First-principles data

- ZnIn2Se4 in R3m: r²SCAN+rVV10 energy offset between the first and second valence bands 0.00 eV
- LiBa2TcN4 in P21/m: r2SCAN energy offset between the first and second valence bands 0.00 eV
- AgAs₃O₈ in C2/m: r2SCAN energy offset between the first and second valence bands 0.61 eV
- C₁₀H₂₀I₂Si₂ in P1̄: r²SCAN+rVV10 energy offset between the first and second valence bands 0.17 eV
- C₁₃H₁₄O₄ in P1̄: r²SCAN+rVV10 energy offset between the first and second valence bands 0.00 eV
- C9H13NO4 in P21: r²SCAN+rVV10 energy offset between the first and second valence bands 0.00 eV
- CdBaK₂P₂ in Pmc2₁: r²SCAN+rVV10 energy offset between the first and second valence bands 0.09 eV
- CuNa₂P in Cmcm: r2SCAN energy offset between the first and second valence bands 0.08 eV
- Na2Al2SnO6 in P-31m: r2SCAN energy offset between the first and second valence bands 0.00 eV
- Ta₂DyRb₃O₈ in P3̄m1: r2SCAN energy offset between the first and second valence bands 0.00 eV
- ZrAg₃TlSe₄ in P4̄3m: r²SCAN+rVV10 energy offset between the first and second valence bands 0.00 eV
- Ca2MgWO6 in I4/m: r2SCAN energy offset between the first and second valence bands 0.00 eV
- Np₃Tl₂LiO₁₂ in R3̄m: r2SCAN energy offset between the first and second valence bands 0.36 eV
- K2NaScBr6 in P21/c: r²SCAN+rVV10 energy offset between the first and second valence bands 0.00 eV
- NbAg₃I₂F₆ in C2/m: r2SCAN energy offset between the first and second valence bands 0.26 eV
- Bi₂Ag₂Na₃Rb in Pm: r²SCAN+rVV10 energy offset between the first and second valence bands 0.09 eV
- Y₂LiKCl₈ in P2/m: r²SCAN+rVV10 energy offset between the first and second valence bands 0.00 eV
- ordered SrTe₀.₈Se₀.₂ in I4/mmm: r²SCAN+rVV10 energy offset between the first and second valence bands 0.00 eV
- InSm₃S₆ in Pnnm: r2SCAN energy offset between the first and second valence bands 0.00 eV
- NaBeInBr4 in P21/m: r²SCAN+rVV10 energy offset between the first and second valence bands 0.00 eV
- Ta₃LaO₉ in P2₁/m: r2SCAN energy offset between the first and second valence bands 0.00 eV
- Cu4HfSe4 in I-42m: r2SCAN energy offset between the first and second valence bands 0.00 eV
- BaGeS2 in P21/c: r²SCAN+rVV10 energy offset between the first and second valence bands 0.03 eV
- Pt₂TlS₃ in R3̄m: r²SCAN+rVV10 energy offset between the first and second valence bands 0.23 eV
- Er₂Cs₃I₉ in P6₃/mmc: r²SCAN+rVV10 energy offset between the first and second valence bands 0.00 eV
- Bi₂Mg₆PN in Fm3̄m: r2SCAN energy offset between the first and second valence bands 0.00 eV
- MgTl₂O₄ in Imma: r2SCAN energy offset between the first and second valence bands 0.00 eV
- SrTlRbCl₆ in P3̄1c: r²SCAN+rVV10 energy offset between the first and second valence bands 0.00 eV
- YSF in C2/m: r2SCAN energy offset between the first and second valence bands 0.23 eV
- defect chalcopyrite CdIn2Te4 in I-4: r²SCAN+rVV10 energy offset between the first and second valence bands 0.00 eV
- Nb₂Sr₂O₇ in Cmcm: r2SCAN energy offset between the first and second valence bands 0.01 eV
- AgKSeF₆ in P312: r2SCAN energy offset between the first and second valence bands 0.00 eV